Calculated properties

Formula, Symmetry, Case, Method, Metastable (2+/+) thermodynamic transition level above the valence band edge [eV], Metastable (+/0) thermodynamic transition level above the valence band edge [eV]
rutile GeO2, P42/mnm, As dopant on a Ge site neighboring a Sb dopant on a Ge site, DFT (r2SCAN), 2.41, 2.14